DFT results

A Zn atom (bonded to 4 O; 3.02 Å from the defect) at interstitial H (charge +1; as a hydroxyl; nearest metals In at 2.6 Å, In at 2.6 Å, Zn at 2.8 Å, In at 2.8 Å and Zn at 3.0 Å) in amorphous InGaZnO4 of low density (4.75 g/cm³) was studied in HSE06 on r2SCAN geometries (remark: such values missed their lab check; a learned potential made the glass), where its ⁶⁷Zn NMR quadrupolar coupling parameter C_Q equals -38.1 MHz.